Compound	Space group	Case	Theory	Result
Pb2Sn2S3Te	Pmm2	-3.6% uniaxial strain along [100], other dimensions held	r2SCAN meta-GGA	E(ε) − E(0) 10.21 meV atom⁻¹; uniaxial stress σ (positive in tension) -3.280 GPa
Ta3Ir2PdGaAlIn	Pm	-0.75% uniaxial strain along [001]	DFT (PBEsol)	atomic volume 15.9 Å³ per atom